Simulation summary

Task: estimate the GLLB-SC result for Ti3Si5C8 [P3m1, #156].
Answer: computed minimum direct band gap 1.677 eV

Task: estimate the HSE12 result for Al4Ge4Te3S [Pm, #6] (on the lattice of Ga4Ge4Te3S).
Answer: computed minimum direct band gap 1.451 eV

Q: What does DFT-PBEsol give for CaGe3Te4 [Pm, #6]?
A: The computed minimum direct band gap is 0.463 eV.

Q: What does B1WC give for YSeS [Cm, #8]?
A: The computed minimum direct band gap is 2.834 eV.

Task: estimate the PBE0 result for C2H5F6N2Bi [P21/c] (on the lattice of C2H5F6N2Sb).
Answer: computed minimum direct band gap 5.238 eV

Task: estimate the DFT (r2SCAN) result for Zn2Hg2SSe2Te [Amm2, #38] (on the lattice of Zn2Cd2SSe2Te).
Answer: computed minimum direct band gap 0.152 eV

Q: What does hybrid DFT (HSE06) give for SrSbS4 [P-1, #2] (+3% biaxial strain in the (001) plane)?
A: The computed minimum direct band gap is 1.911 eV.

Q: What does hybrid DFT (HSE06) give for SrSnSb2O8 [C2/m, #12]?
A: The computed minimum direct band gap is 3.415 eV.

Task: estimate the rev-vdW-DF2 result for ZrSn2S4Se2 [Cm, #8] (+1.6% uniaxial strain along [010]).
Answer: computed minimum direct band gap 0.528 eV

Q: What does hybrid DFT (HSE06) give for Na2SO3 [P21/c, #14] (on the lattice of Ag2SO3)?
A: The computed minimum direct band gap is 6.564 eV.

Q: What does optB86b-vdW give for CsPbBr3 [P4/mbm, #127]?
A: The computed minimum direct band gap is 1.877 eV.

Task: estimate the DFT (r2SCAN) result for BAl2P2As [P3m1, #156].
Answer: computed minimum direct band gap 1.236 eV